DFT results

[r²SCAN] Mo2As3P (Cm): reflectivity (450 nm) = 49 %, reflectivity (550 nm) = 46 %, reflectivity (633 nm) = 46 %, reflectivity (650 nm) = 47 %
[r²SCAN] HfTi2N3 (hafnium titanium nitride) (Immm): reflectivity (450 nm) = 24 %, reflectivity (550 nm) = 75 %, reflectivity (633 nm) = 85 %, reflectivity (650 nm) = 87 %
[r²SCAN] SrPt2CuSi2 (strontium platinum copper silicide) (P-3m1): reflectivity (450 nm) = 40 %, reflectivity (550 nm) = 64 %, reflectivity (633 nm) = 65 %, reflectivity (650 nm) = 66 %
[r²SCAN] CaAuCd (Pnma): reflectivity (450 nm) = 64 %, reflectivity (550 nm) = 65 %, reflectivity (633 nm) = 56 %, reflectivity (650 nm) = 57 %
[r²SCAN] Ag3Al5 intermetallic (Cm): reflectivity (450 nm) = 80 %, reflectivity (550 nm) = 78 %, reflectivity (633 nm) = 79 %, reflectivity (650 nm) = 79 %
[r²SCAN] MgHfPt4Zn2 (P4/mmm): reflectivity (450 nm) = 49 %, reflectivity (550 nm) = 53 %, reflectivity (633 nm) = 57 %, reflectivity (650 nm) = 59 %
[r²SCAN] La4Pt3Sn intermetallic (Pmm2): reflectivity (450 nm) = 45 %, reflectivity (550 nm) = 44 %, reflectivity (633 nm) = 48 %, reflectivity (650 nm) = 49 %
[r²SCAN] Sc3CuGa5 intermetallic (P-62m): reflectivity (450 nm) = 53 %, reflectivity (550 nm) = 53 %, reflectivity (633 nm) = 54 %, reflectivity (650 nm) = 54 %